Relaxed structures from a DFT study of a Ga vacancy near the interface of pseudomorphic Al0.5Ga0.5N on GaN(0001)

They can include metastable forms and reference structures, such as a clean host or a free molecule. Learned potentials proposed many of the starting structures, and made any amorphous part.

A periodic cell (Al40Ga119N160, charge -1, net moment 2 μB), relaxed in HSE06:
319
Lattice="12.7344 0 0 0 11.0283 0 0 0 25.6158" pbc="T T T"
N 0.001 1.84 0.717
N 3.184 1.838 0.674
N 6.374 1.84 0.714
N 9.55 1.839 0.679
N 1.591 4.597 0.674
N 4.781 4.6 0.713
N 7.96 4.597 0.674
N 11.144 4.599 0.722
N 3.187 7.359 0.714
N 6.369 7.354 0.674
N 9.554 7.354 0.727
N 12.731 7.354 0.677
N 1.595 10.111 0.721
N 4.776 10.107 0.675
N 7.963 10.112 0.725
N 11.141 10.11 0.681
Ga 1.596 0.923 1.341
Ga 4.778 0.916 1.327
Ga 11.138 0.918 1.338
Ga 0.004 3.68 1.342
Ga 3.186 3.679 1.327
Ga 6.374 3.681 1.348
Ga 9.544 3.676 1.34
Ga 1.59 6.438 1.327
Ga 4.782 6.44 1.349
Ga 7.952 6.43 1.343
Ga 6.364 9.187 1.341
Ga 12.731 9.189 1.339
Ga 7.965 0.924 1.352
Ga 11.149 6.437 1.354
Ga 3.192 9.196 1.352
Ga 9.556 9.194 1.354
N 1.591 0.923 3.29
N 4.782 0.921 3.279
N 7.965 0.92 3.303
N 11.143 0.919 3.297
N 0.002 3.675 3.291
N 3.19 3.682 3.282
N 6.376 3.672 3.283
N 9.552 3.677 3.296
N 1.595 6.442 3.28
N 4.775 6.447 3.283
N 7.956 6.432 3.298
N 11.148 6.435 3.307
N 0.001 9.191 3.297
N 3.187 9.2 3.304
N 6.367 9.193 3.296
N 9.554 9.191 3.306
Ga 0.003 1.841 3.933
Ga 6.369 1.847 3.935
Ga 9.552 1.842 3.94
Ga 3.192 1.857 3.893
Ga 1.611 4.596 3.894
Ga 11.146 4.593 3.939
Ga 9.548 7.348 3.94
Ga 0.008 7.352 3.942
Ga 3.191 7.354 3.936
Ga 1.594 10.116 3.938
Ga 4.781 10.118 3.941
Ga 7.958 10.11 3.94
Ga 11.145 10.11 3.94
Ga 4.788 4.605 3.981
Ga 7.951 4.592 3.95
Ga 6.36 7.35 3.951
N 3.182 1.595 5.808
N 1.383 4.717 5.809
N 4.87 4.654 5.839
N 6.38 1.842 5.89
N 9.557 1.84 5.896
N 12.728 1.833 5.895
N 7.98 4.59 5.899
N 11.143 4.592 5.897
N 0 7.358 5.898
N 3.19 7.367 5.891
N 6.376 7.377 5.899
N 9.554 7.351 5.896
N 1.587 10.105 5.897
N 4.786 10.115 5.898
N 7.966 10.119 5.897
N 11.142 10.109 5.897
Ga 7.961 0.929 6.532
Ga 11.135 0.915 6.535
Ga 6.317 3.701 6.52
Ga 9.546 3.678 6.536
Ga 4.771 6.385 6.52
Ga 7.948 6.427 6.522
Ga 11.144 6.43 6.532
Ga 3.194 9.196 6.533
Ga 6.375 9.191 6.534
Ga 9.547 9.187 6.53
Ga 12.73 9.19 6.536
Ga 1.554 0.91 6.567
Ga 4.822 0.927 6.559
Ga 12.711 3.647 6.567
Ga 1.619 6.472 6.558
N 1.58 0.909 8.505
N 4.778 0.916 8.499
N 7.958 0.92 8.494
N 11.14 0.918 8.493
N 6.367 3.675 8.49
N 9.549 3.676 8.494
N 12.72 3.672 8.505
N 1.588 6.439 8.498
N 4.774 6.437 8.489
N 7.958 6.433 8.486
N 11.14 6.432 8.493
N 3.182 9.191 8.494
N 6.368 9.192 8.493
N 9.549 9.19 8.492
N 12.73 9.188 8.493
N 3.16 3.663 8.616
Ga 6.361 1.85 9.124
Ga 9.548 1.841 9.123
Ga 12.733 1.838 9.138
Ga 3.18 1.875 9.107
Ga 1.621 4.575 9.107
Ga 4.726 4.569 9.072
Ga 7.945 4.593 9.113
Ga 11.136 4.594 9.13
Ga 0.001 7.348 9.125
Ga 3.19 7.344 9.124
Ga 6.359 7.345 9.113
Ga 9.544 7.349 9.12
Ga 1.591 10.104 9.13
Ga 4.775 10.112 9.124
Ga 7.954 10.111 9.123
Ga 11.141 10.109 9.123
N 3.182 1.814 11.101
N 6.363 1.835 11.09
N 9.55 1.839 11.083
N 12.727 1.835 11.097
N 1.569 4.608 11.101
N 4.783 4.601 11.091
N 7.96 4.596 11.079
N 11.132 4.594 11.092
N 3.178 7.351 11.09
N 6.37 7.355 11.079
N 9.546 7.351 11.085
N 12.729 7.356 11.084
N 1.584 10.102 11.092
N 4.777 10.106 11.084
N 7.955 10.109 11.087
N 11.141 10.111 11.082
Ga 1.594 0.916 11.714
Ga 4.768 0.915 11.721
Ga 7.955 0.921 11.708
Ga 11.136 0.918 11.723
Ga 3.178 3.674 11.672
Ga 6.359 3.682 11.702
Ga 9.541 3.676 11.719
Ga 12.733 3.681 11.714
Ga 1.585 6.43 11.721
Ga 4.777 6.426 11.702
Ga 7.952 6.43 11.714
Ga 11.14 6.434 11.709
Ga 3.184 9.188 11.709
Ga 6.363 9.185 11.717
Ga 9.549 9.19 11.707
Ga 12.728 9.187 11.722
N 1.615 0.933 13.675
N 4.747 0.899 13.696
N 7.988 0.936 13.668
N 11.108 0.9 13.693
N 0.023 3.691 13.675
N 3.15 3.658 13.678
N 6.398 3.692 13.668
N 9.517 3.658 13.692
N 1.558 6.42 13.697
N 7.927 6.415 13.689
N 4.804 6.454 13.668
N 11.17 6.451 13.668
N 3.212 9.209 13.669
N 6.336 9.172 13.691
N 9.579 9.207 13.666
N 12.7 9.172 13.693
Ga -0.001 1.838 14.281
Al 3.18 1.841 14.255
Ga 6.367 1.84 14.277
Al 9.546 1.837 14.267
Al 1.592 4.592 14.256
Ga 4.77 4.594 14.265
Al 7.954 4.594 14.265
Ga 11.141 4.596 14.281
Ga 3.185 7.353 14.278
Al 6.363 7.35 14.264
Ga 9.55 7.352 14.278
Al 12.731 7.351 14.268
Ga 1.592 10.11 14.281
Al 4.773 10.108 14.267
Ga 7.959 10.11 14.278
Al 11.138 10.108 14.268
N 3.15 1.819 16.161
N 9.517 1.82 16.166
N 0.026 1.854 16.244
N 6.395 1.855 16.241
N 1.558 4.576 16.161
N 4.802 4.612 16.235
N 7.926 4.577 16.165
N 11.168 4.613 16.242
N 6.334 7.334 16.165
N 12.699 7.334 16.167
N 3.211 7.369 16.241
N 9.578 7.37 16.24
N 1.619 10.125 16.243
N 4.742 10.089 16.166
N 7.987 10.126 16.24
N 11.108 10.091 16.166
Al 1.596 0.923 16.797
Ga 4.764 0.915 16.8
Al 7.962 0.922 16.8
Ga 11.132 0.914 16.805
Al 0.004 3.68 16.797
Ga 3.173 3.671 16.797
Al 6.369 3.68 16.796
Ga 9.54 3.672 16.804
Ga 1.582 6.427 16.8
Al 4.779 6.435 16.796
Ga 7.948 6.428 16.803
Al 11.145 6.437 16.801
Al 3.187 9.193 16.8
Ga 6.357 9.185 16.803
Al 9.554 9.193 16.8
Ga 12.724 9.185 16.805
N 1.625 0.94 18.695
N 7.993 0.939 18.696
N 0.033 3.697 18.695
N 6.4 3.697 18.694
N 4.809 6.454 18.693
N 11.175 6.454 18.697
N 3.217 9.211 18.696
N 9.584 9.211 18.696
N 4.743 0.902 18.763
N 11.11 0.901 18.766
N 3.151 3.659 18.762
N 9.518 3.658 18.765
N 1.559 6.415 18.764
N 7.927 6.416 18.765
N 6.335 9.173 18.765
N 12.701 9.173 18.766
Ga 0.008 1.844 19.331
Al 3.178 1.836 19.329
Ga 6.374 1.844 19.33
Al 9.544 1.836 19.331
Al 1.586 4.593 19.329
Ga 4.782 4.6 19.329
Al 7.952 4.593 19.33
Ga 11.15 4.601 19.331
Al 6.361 7.35 19.33
Al 12.728 7.349 19.331
Ga 3.191 7.357 19.329
Ga 9.558 7.358 19.333
Ga 1.599 10.115 19.331
Al 4.769 10.107 19.329
Ga 7.966 10.115 19.332
Al 11.136 10.107 19.332
N 3.149 1.819 21.222
N 9.516 1.819 21.224
N 1.557 4.576 21.222
N 7.925 4.576 21.222
N 6.333 7.333 21.222
N 12.699 7.333 21.224
N 4.741 10.09 21.222
N 11.107 10.09 21.225
N 0.03 1.857 21.293
N 6.398 1.857 21.291
N 4.806 4.614 21.291
N 11.173 4.614 21.293
N 3.214 7.371 21.291
N 9.581 7.371 21.294
N 1.622 10.128 21.292
N 7.99 10.128 21.293
Al 1.597 0.923 21.862
Ga 4.766 0.914 21.86
Al 7.965 0.923 21.863
Ga 11.132 0.914 21.862
Al 0.005 3.681 21.863
Ga 3.174 3.672 21.86
Al 6.373 3.681 21.861
Ga 9.541 3.671 21.862
Ga 1.582 6.429 21.861
Al 4.781 6.438 21.861
Ga 7.949 6.429 21.862
Al 11.147 6.438 21.864
Al 3.189 9.195 21.861
Ga 6.357 9.186 21.861
Al 9.556 9.194 21.865
Ga 12.724 9.186 21.862
N 1.628 0.941 23.756
N 4.743 0.901 23.816
N 7.997 0.94 23.756
N 11.108 0.9 23.819
N 0.035 3.699 23.756
N 3.15 3.658 23.816
N 6.405 3.699 23.753
N 9.518 3.657 23.818
N 1.558 6.416 23.817
N 7.927 6.415 23.818
N 4.812 6.457 23.753
N 11.178 6.456 23.757
N 3.22 9.214 23.753
N 6.335 9.173 23.817
N 9.587 9.212 23.759
N 12.7 9.173 23.819
Ga 0.005 1.842 24.386
Al 3.181 1.838 24.394
Ga 6.375 1.843 24.385
Al 9.548 1.838 24.399
Al 1.589 4.595 24.395
Ga 4.783 4.601 24.385
Al 7.957 4.595 24.397
Ga 11.147 4.601 24.389
Ga 3.191 7.359 24.385
Al 6.365 7.352 24.397
Ga 9.556 7.356 24.393
Al 12.73 7.352 24.397
Ga 1.599 10.113 24.388
Al 4.773 10.108 24.396
Ga 7.965 10.114 24.392
Al 11.139 10.108 24.4

A periodic cell (Al40Ga119N160, charge -2, net moment 1 μB), relaxed in HSE06:
319
Lattice="12.7344 0 0 0 11.0283 0 0 0 25.6158" pbc="T T T"
N -0.001 1.838 0.714
N 3.182 1.836 0.667
N 6.372 1.839 0.711
N 9.549 1.837 0.679
N 1.591 4.594 0.673
N 4.78 4.598 0.711
N 7.96 4.596 0.674
N 11.143 4.597 0.722
N 3.186 7.358 0.714
N 6.368 7.353 0.674
N 9.553 7.352 0.727
N 12.731 7.352 0.677
N 1.594 10.109 0.718
N 4.774 10.107 0.672
N 7.961 10.11 0.724
N 11.141 10.107 0.68
Ga 4.771 0.918 1.343
Ga 11.138 0.917 1.345
Ga 0.006 3.676 1.349
Ga 3.187 3.67 1.345
Ga 9.543 3.674 1.347
Ga 1.591 6.433 1.336
Ga 7.95 6.428 1.35
Ga 6.359 9.187 1.349
Ga 12.733 9.188 1.347
Ga 1.599 0.923 1.355
Ga 7.961 0.924 1.359
Ga 6.371 3.678 1.356
Ga 4.78 6.437 1.356
Ga 11.149 6.435 1.361
Ga 3.191 9.197 1.361
Ga 9.555 9.193 1.36
N 1.583 0.919 3.284
N 4.783 0.92 3.276
N 7.964 0.919 3.304
N 11.139 0.915 3.298
N 0.002 3.672 3.291
N 3.191 3.672 3.281
N 6.375 3.671 3.284
N 9.551 3.674 3.298
N 1.595 6.437 3.283
N 4.774 6.447 3.284
N 7.955 6.429 3.3
N 11.148 6.43 3.309
N -0.001 9.186 3.298
N 3.185 9.2 3.306
N 6.366 9.191 3.297
N 9.553 9.187 3.308
Ga 0.008 1.833 3.94
Ga 6.358 1.843 3.943
Ga 9.55 1.838 3.947
Ga 1.621 4.582 3.901
Ga 11.149 4.586 3.945
Ga 0.01 7.348 3.948
Ga 9.547 7.344 3.946
Ga 3.192 7.355 3.942
Ga 7.954 10.109 3.945
Ga 11.146 10.106 3.945
Ga 3.186 1.84 3.996
Ga 4.776 4.596 3.993
Ga 7.946 4.588 3.958
Ga 6.357 7.349 3.959
Ga 1.595 10.122 3.955
Ga 4.777 10.127 3.958
N 3.167 1.691 5.843
N 1.377 4.721 5.809
N 4.901 4.688 5.84
N 6.371 1.839 5.893
N 9.555 1.832 5.901
N 12.725 1.821 5.895
N 7.988 4.585 5.904
N 11.146 4.583 5.901
N 9.557 7.346 5.901
N 12.731 7.346 5.903
N 3.193 7.368 5.895
N 6.392 7.385 5.904
N 1.567 10.08 5.903
N 4.799 10.101 5.905
N 7.971 10.119 5.899
N 11.138 10.101 5.9
Ga 1.628 0.932 6.523
Ga 7.946 0.93 6.53
Ga 11.143 0.91 6.533
Ga 4.732 0.964 6.517
Ga 6.309 3.694 6.517
Ga 9.549 3.671 6.535
Ga 4.782 6.401 6.521
Ga 7.948 6.421 6.523
Ga 11.146 6.42 6.532
Ga 3.193 9.209 6.523
Ga 6.374 9.199 6.535
Ga 9.546 9.185 6.531
Ga 12.731 9.184 6.536
Ga 12.724 3.631 6.561
Ga 1.625 6.471 6.559
N 1.581 0.909 8.498
N 4.776 0.918 8.492
N 7.957 0.922 8.497
N 11.139 0.917 8.496
N 6.369 3.678 8.494
N 9.551 3.675 8.497
N 12.724 3.672 8.505
N 1.588 6.444 8.502
N 4.779 6.447 8.496
N 7.96 6.433 8.491
N 11.14 6.43 8.497
N 3.182 9.192 8.495
N 6.372 9.195 8.5
N 9.549 9.189 8.496
N 12.726 9.187 8.498
N 3.167 3.686 8.689
Ga 0.009 1.833 9.124
Ga 6.35 1.847 9.111
Ga 9.548 1.839 9.118
Ga 3.179 1.879 9.076
Ga 1.617 4.583 9.112
Ga 4.736 4.581 9.077
Ga 7.946 4.591 9.11
Ga 11.14 4.59 9.126
Ga 9.545 7.348 9.118
Ga 0.001 7.351 9.123
Ga 3.192 7.35 9.12
Ga 6.362 7.352 9.113
Ga 1.592 10.113 9.116
Ga 4.774 10.123 9.109
Ga 7.954 10.114 9.121
Ga 11.142 10.11 9.12
N 3.182 1.812 11.101
N 6.364 1.837 11.089
N 9.551 1.84 11.085
N 12.727 1.836 11.095
N 1.561 4.615 11.114
N 4.794 4.61 11.105
N 7.964 4.597 11.082
N 11.132 4.594 11.094
N 3.179 7.353 11.094
N 6.373 7.359 11.084
N 9.547 7.352 11.088
N 12.728 7.358 11.088
N 1.583 10.102 11.09
N 4.779 10.107 11.083
N 7.958 10.111 11.091
N 11.14 10.112 11.085
Ga 3.18 3.676 11.643
Ga 1.597 0.919 11.704
Ga 4.766 0.918 11.711
Ga 7.954 0.924 11.703
Ga 11.138 0.92 11.717
Ga 6.363 3.682 11.7
Ga 9.543 3.676 11.715
Ga 12.732 3.68 11.712
Ga 1.585 6.435 11.721
Ga 4.779 6.432 11.702
Ga 7.953 6.43 11.712
Ga 11.142 6.434 11.706
Ga 3.184 9.193 11.701
Ga 6.363 9.19 11.711
Ga 9.549 9.192 11.704
Ga 12.729 9.19 11.716
N 1.614 0.934 13.673
N 4.748 0.9 13.695
N 7.989 0.937 13.668
N 11.107 0.901 13.694
N 0.022 3.692 13.677
N 3.15 3.66 13.672
N 6.4 3.693 13.671
N 9.518 3.659 13.693
N 1.558 6.424 13.701
N 7.928 6.416 13.691
N 4.805 6.458 13.672
N 11.17 6.452 13.67
N 3.212 9.212 13.668
N 6.337 9.174 13.692
N 9.579 9.208 13.668
N 12.7 9.174 13.694
Al 3.181 1.845 14.245
Al 1.595 4.593 14.247
Ga -0.001 1.839 14.276
Ga 6.367 1.841 14.273
Al 9.547 1.838 14.263
Ga 4.769 4.594 14.256
Al 7.954 4.595 14.263
Ga 11.142 4.596 14.278
Ga 3.185 7.357 14.274
Al 6.364 7.353 14.262
Ga 9.55 7.353 14.275
Al 12.731 7.353 14.265
Ga 1.592 10.112 14.275
Al 4.773 10.111 14.261
Ga 7.959 10.112 14.274
Al 11.139 10.109 14.264
N 3.15 1.821 16.156
N 9.517 1.821 16.165
N 0.025 1.855 16.242
N 6.396 1.855 16.24
N 1.558 4.577 16.157
N 4.803 4.613 16.232
N 7.926 4.579 16.165
N 11.168 4.614 16.242
N 6.335 7.335 16.164
N 12.698 7.335 16.167
N 3.211 7.371 16.241
N 9.578 7.371 16.24
N 1.619 10.126 16.241
N 4.742 10.09 16.164
N 7.987 10.127 16.239
N 11.108 10.091 16.165
Al 1.597 0.924 16.792
Ga 4.763 0.916 16.794
Al 7.962 0.923 16.796
Ga 11.132 0.915 16.801
Al 0.005 3.681 16.792
Ga 3.174 3.672 16.791
Al 6.369 3.681 16.791
Ga 9.54 3.672 16.801
Ga 1.582 6.427 16.795
Al 4.779 6.435 16.791
Ga 7.949 6.429 16.8
Al 11.145 6.438 16.798
Al 3.187 9.194 16.796
Ga 6.357 9.186 16.799
Al 9.554 9.194 16.797
Ga 12.724 9.186 16.801
N 1.625 0.94 18.69
N 7.993 0.939 18.693
N 0.033 3.697 18.691
N 6.401 3.697 18.69
N 4.809 6.454 18.69
N 11.175 6.454 18.695
N 3.217 9.211 18.693
N 9.584 9.211 18.694
N 4.743 0.902 18.759
N 11.11 0.901 18.764
N 3.151 3.659 18.757
N 9.518 3.658 18.763
N 1.559 6.416 18.76
N 7.927 6.416 18.763
N 6.335 9.173 18.762
N 12.701 9.173 18.763
Ga 0.008 1.844 19.328
Al 3.177 1.837 19.325
Ga 6.374 1.844 19.327
Al 9.544 1.836 19.33
Al 1.586 4.593 19.326
Ga 4.782 4.601 19.326
Al 7.952 4.593 19.328
Ga 11.15 4.601 19.33
Al 6.36 7.35 19.328
Al 12.728 7.35 19.329
Ga 3.191 7.357 19.327
Ga 9.558 7.358 19.332
Ga 1.599 10.116 19.328
Al 4.769 10.108 19.327
Ga 7.966 10.115 19.331
Al 11.136 10.107 19.331
N 3.148 1.819 21.217
N 9.515 1.819 21.221
N 1.556 4.576 21.218
N 7.924 4.576 21.219
N 6.332 7.333 21.219
N 12.699 7.333 21.221
N 4.741 10.09 21.218
N 11.107 10.089 21.222
N 0.03 1.857 21.289
N 6.398 1.856 21.287
N 4.806 4.614 21.286
N 11.173 4.614 21.29
N 3.214 7.371 21.287
N 9.581 7.371 21.291
N 1.621 10.128 21.288
N 7.99 10.127 21.29
Al 1.597 0.923 21.861
Ga 4.765 0.914 21.86
Al 7.964 0.923 21.863
Ga 11.132 0.914 21.863
Al 0.005 3.68 21.863
Ga 3.173 3.671 21.859
Al 6.372 3.68 21.861
Ga 9.54 3.671 21.863
Ga 1.582 6.428 21.862
Al 4.781 6.437 21.861
Ga 7.948 6.428 21.863
Al 11.148 6.437 21.865
Al 3.189 9.194 21.86
Ga 6.356 9.185 21.862
Al 9.556 9.194 21.866
Ga 12.724 9.185 21.863
N 6.404 3.698 23.75
N 3.219 9.213 23.75
N 1.627 0.94 23.75
N 4.742 0.899 23.811
N 7.996 0.939 23.753
N 11.107 0.899 23.816
N 0.035 3.698 23.753
N 3.15 3.657 23.81
N 9.517 3.656 23.816
N 1.557 6.415 23.815
N 7.926 6.414 23.816
N 4.812 6.456 23.75
N 11.177 6.454 23.756
N 6.334 9.172 23.815
N 9.586 9.21 23.758
N 12.7 9.171 23.816
Ga 0.006 1.841 24.39
Al 3.18 1.836 24.397
Ga 6.373 1.842 24.39
Al 9.546 1.836 24.402
Al 1.59 4.593 24.399
Ga 4.782 4.6 24.39
Al 7.955 4.593 24.401
Ga 11.148 4.599 24.394
Ga 3.19 7.358 24.391
Al 6.364 7.351 24.401
Ga 9.556 7.355 24.398
Al 12.73 7.351 24.401
Ga 1.599 10.113 24.393
Al 4.771 10.108 24.4
Ga 7.964 10.113 24.396
Al 11.139 10.107 24.404

A periodic cell (Al40Ga119N160, charge -3), relaxed in HSE06:
319
Lattice="12.7344 0 0 0 11.0283 0 0 0 25.6158" pbc="T T T"
N -0.001 1.839 0.712
N 3.181 1.838 0.666
N 6.37 1.839 0.711
N 9.548 1.838 0.678
N 1.589 4.596 0.667
N 4.776 4.598 0.711
N 7.958 4.596 0.675
N 11.142 4.598 0.72
N 3.185 7.359 0.712
N 6.367 7.353 0.675
N 9.552 7.352 0.728
N 12.729 7.353 0.675
N 1.593 10.11 0.718
N 4.773 10.108 0.673
N 7.96 10.111 0.725
N 11.14 10.108 0.68
Ga 1.598 0.926 1.364
Ga 4.767 0.92 1.351
Ga 7.96 0.925 1.365
Ga 11.14 0.919 1.352
Ga 0.009 3.68 1.364
Ga 3.177 3.674 1.364
Ga 6.367 3.68 1.364
Ga 9.544 3.676 1.356
Ga 1.589 6.43 1.352
Ga 4.776 6.436 1.365
Ga 7.949 6.428 1.357
Ga 11.151 6.435 1.37
Ga 3.188 9.196 1.369
Ga 6.356 9.187 1.356
Ga 9.555 9.193 1.367
Ga 12.732 9.187 1.356
N 1.582 0.922 3.287
N 4.782 0.92 3.278
N 7.963 0.918 3.307
N 11.136 0.916 3.299
N 3.18 3.677 3.283
N 6.372 3.67 3.286
N 9.548 3.676 3.3
N 12.731 3.67 3.287
N 1.594 6.444 3.279
N 4.77 6.446 3.287
N 7.953 6.429 3.304
N 11.146 6.431 3.312
N 3.184 9.204 3.308
N 6.364 9.189 3.3
N 9.551 9.187 3.311
N 12.731 9.189 3.3
Ga 0.008 1.844 3.948
Ga 6.355 1.844 3.948
Ga 7.953 10.108 3.949
Ga 9.551 1.841 3.951
Ga 3.183 1.857 4.006
Ga 1.607 4.591 4.006
Ga 4.758 4.59 4.004
Ga 7.943 4.586 3.965
Ga 11.157 4.585 3.963
Ga 0.016 7.345 3.966
Ga 6.351 7.345 3.966
Ga 9.549 7.342 3.953
Ga 3.181 7.353 3.951
Ga 1.593 10.127 3.962
Ga 4.772 10.129 3.965
Ga 11.147 10.109 3.952
N 3.183 1.662 5.844
N 1.439 4.689 5.844
N 4.926 4.689 5.842
N 6.375 1.833 5.897
N 9.55 1.833 5.904
N 12.724 1.833 5.897
N 7.984 4.582 5.909
N 11.115 4.582 5.907
N 9.549 7.349 5.905
N 3.182 7.368 5.898
N 6.387 7.38 5.909
N 12.712 7.381 5.909
N 1.564 10.089 5.908
N 4.801 10.089 5.91
N 7.969 10.117 5.903
N 11.13 10.118 5.905
Ga 1.625 0.949 6.517
Ga 4.74 0.949 6.518
Ga 7.949 0.928 6.531
Ga 11.15 0.928 6.531
Ga 0.048 3.691 6.518
Ga 6.315 3.691 6.518
Ga 9.55 3.674 6.536
Ga 1.601 6.395 6.516
Ga 4.763 6.394 6.516
Ga 7.945 6.417 6.521
Ga 11.154 6.417 6.521
Ga 3.182 9.2 6.519
Ga 6.373 9.191 6.535
Ga 9.549 9.187 6.53
Ga 12.726 9.192 6.535
N 1.582 0.91 8.5
N 4.782 0.911 8.497
N 7.959 0.92 8.502
N 11.139 0.92 8.499
N 6.375 3.674 8.499
N 9.549 3.673 8.504
N 12.722 3.674 8.5
N 1.585 6.447 8.496
N 4.779 6.446 8.498
N 7.959 6.431 8.495
N 11.139 6.431 8.497
N 3.182 9.193 8.498
N 6.374 9.192 8.504
N 9.549 9.19 8.5
N 12.725 9.192 8.504
N 3.182 3.677 8.773
Ga 0.01 1.845 9.11
Ga 6.352 1.845 9.111
Ga 9.55 1.84 9.116
Ga 3.183 1.865 9.076
Ga 1.615 4.585 9.076
Ga 4.749 4.584 9.079
Ga 7.951 4.59 9.11
Ga 11.148 4.589 9.113
Ga 0.005 7.349 9.108
Ga 3.181 7.345 9.106
Ga 6.361 7.349 9.108
Ga 9.548 7.346 9.111
Ga 1.59 10.115 9.11
Ga 4.774 10.116 9.107
Ga 7.955 10.112 9.118
Ga 11.143 10.113 9.116
N 3.185 1.798 11.11
N 6.366 1.836 11.095
N 9.551 1.839 11.089
N 12.728 1.836 11.094
N 1.557 4.618 11.11
N 4.807 4.615 11.115
N 7.966 4.597 11.087
N 11.132 4.594 11.093
N 3.18 7.353 11.092
N 6.375 7.359 11.086
N 9.547 7.352 11.089
N 12.727 7.359 11.086
N 1.583 10.101 11.092
N 4.781 10.103 11.086
N 7.959 10.111 11.093
N 11.139 10.113 11.088
Ga 3.18 3.676 11.599
Ga 1.595 0.917 11.7
Ga 4.769 0.914 11.711
Ga 7.956 0.924 11.7
Ga 11.141 0.921 11.711
Ga 0 3.682 11.701
Ga 6.367 3.682 11.701
Ga 9.547 3.677 11.71
Ga 1.584 6.433 11.709
Ga 4.779 6.435 11.699
Ga 7.954 6.43 11.708
Ga 11.144 6.433 11.697
Ga 3.184 9.19 11.694
Ga 6.364 9.188 11.709
Ga 9.551 9.191 11.7
Ga 12.729 9.189 11.709
N 1.613 0.933 13.675
N 4.751 0.898 13.699
N 7.991 0.936 13.67
N 11.108 0.9 13.694
N 0.021 3.691 13.675
N 3.151 3.659 13.662
N 6.403 3.691 13.676
N 9.519 3.658 13.694
N 1.559 6.425 13.698
N 7.928 6.416 13.693
N 4.806 6.46 13.675
N 11.171 6.451 13.668
N 3.213 9.212 13.668
N 6.338 9.173 13.693
N 9.58 9.207 13.669
N 12.7 9.174 13.693
Al 3.181 1.847 14.234
Al 1.598 4.591 14.234
Ga 4.765 4.591 14.244
Ga 0 1.839 14.27
Ga 6.368 1.84 14.27
Al 9.548 1.838 14.259
Al 7.956 4.594 14.26
Ga 11.144 4.596 14.271
Ga 3.184 7.356 14.268
Al 6.365 7.352 14.259
Ga 9.552 7.353 14.27
Al 12.732 7.353 14.259
Ga 1.592 10.111 14.269
Al 4.774 10.11 14.258
Ga 7.96 10.111 14.27
Al 11.14 10.109 14.259
N 3.15 1.82 16.151
N 9.517 1.82 16.164
N 0.026 1.855 16.24
N 6.397 1.855 16.24
N 1.558 4.577 16.151
N 4.803 4.612 16.228
N 7.928 4.579 16.165
N 11.169 4.614 16.24
N 6.337 7.335 16.164
N 12.698 7.335 16.164
N 3.211 7.371 16.239
N 9.579 7.371 16.239
N 1.619 10.125 16.239
N 4.743 10.089 16.164
N 7.988 10.127 16.239
N 11.108 10.091 16.163
Al 1.598 0.924 16.785
Ga 4.763 0.916 16.789
Al 7.963 0.923 16.794
Ga 11.133 0.915 16.797
Al 0.006 3.681 16.786
Ga 3.174 3.672 16.783
Al 6.368 3.681 16.786
Ga 9.541 3.672 16.797
Ga 1.582 6.426 16.789
Al 4.779 6.434 16.785
Ga 7.95 6.429 16.797
Al 11.146 6.437 16.794
Al 3.187 9.193 16.792
Ga 6.357 9.186 16.797
Al 9.555 9.194 16.794
Ga 12.725 9.186 16.796
N 1.625 0.94 18.686
N 7.993 0.939 18.691
N 0.033 3.697 18.686
N 6.401 3.697 18.686
N 4.809 6.454 18.686
N 11.175 6.454 18.691
N 3.217 9.211 18.69
N 9.584 9.211 18.691
N 4.742 0.902 18.756
N 11.11 0.901 18.761
N 3.151 3.659 18.752
N 9.518 3.658 18.761
N 1.559 6.416 18.755
N 7.927 6.416 18.761
N 6.335 9.173 18.76
N 12.701 9.173 18.76
Ga 0.009 1.844 19.324
Al 3.177 1.837 19.322
Ga 6.374 1.844 19.325
Al 9.544 1.836 19.328
Al 1.586 4.593 19.322
Ga 4.782 4.601 19.322
Al 7.952 4.593 19.326
Ga 11.151 4.601 19.327
Al 6.36 7.35 19.326
Al 12.729 7.35 19.326
Ga 3.191 7.357 19.323
Ga 9.558 7.358 19.33
Ga 1.599 10.116 19.325
Al 4.769 10.108 19.325
Ga 7.966 10.115 19.329
Al 11.136 10.107 19.328
N 3.148 1.819 21.212
N 9.515 1.819 21.218
N 1.556 4.576 21.213
N 7.924 4.576 21.216
N 6.332 7.333 21.216
N 12.698 7.333 21.216
N 4.74 10.09 21.215
N 11.106 10.089 21.219
N 0.029 1.857 21.284
N 6.398 1.857 21.284
N 4.806 4.614 21.282
N 11.172 4.614 21.286
N 3.214 7.371 21.283
N 9.581 7.371 21.289
N 1.621 10.128 21.284
N 7.99 10.127 21.288
Al 1.597 0.923 21.861
Ga 4.764 0.914 21.861
Al 7.964 0.923 21.864
Ga 11.132 0.914 21.864
Al 0.005 3.681 21.862
Ga 3.173 3.671 21.859
Al 6.372 3.681 21.862
Ga 9.54 3.671 21.864
Ga 1.581 6.428 21.861
Al 4.78 6.437 21.862
Ga 7.948 6.428 21.865
Al 11.148 6.438 21.865
Al 3.188 9.195 21.861
Ga 6.356 9.185 21.864
Al 9.556 9.194 21.868
Ga 12.724 9.185 21.864
N 1.626 0.94 23.747
N 0.034 3.698 23.748
N 6.403 3.698 23.748
N 4.811 6.456 23.748
N 3.219 9.213 23.747
N 4.741 0.9 23.809
N 7.995 0.939 23.752
N 11.107 0.899 23.814
N 3.149 3.658 23.806
N 9.516 3.657 23.814
N 1.556 6.416 23.81
N 7.925 6.415 23.814
N 11.177 6.455 23.753
N 6.333 9.172 23.814
N 9.585 9.211 23.756
N 12.699 9.172 23.814
Ga 0.006 1.843 24.395
Al 3.179 1.838 24.402
Ga 6.372 1.843 24.395
Al 9.546 1.837 24.406
Al 1.588 4.594 24.403
Ga 4.779 4.6 24.396
Al 7.954 4.594 24.405
Ga 11.148 4.599 24.399
Ga 3.189 7.359 24.396
Al 6.362 7.351 24.406
Ga 9.556 7.355 24.404
Al 12.73 7.351 24.406
Ga 1.598 10.114 24.398
Al 4.77 10.108 24.404
Ga 7.963 10.114 24.402
Al 11.139 10.107 24.408
